ZrCo2P2 (space group P-3m1), +2% uniaxial strain along [11-20] | DFT-PBEsol | calculated band gap: 0.0 eV
NbTlOBr4 (space group C2) | r2SCAN+rVV10 | lowest optical phonon at the zone centre (negative if imaginary): 30.09 cm⁻¹
ZrBi2PbO6 (space group R3) | DFT-PBEsol | static permittivity: 46
AlN (space group F-43m) | AFQMC | cohesive energy: 5.800 eV/atom [measured: AlN (P63mc): cohesive energy = 5.76 eV per atom (heats of formation)]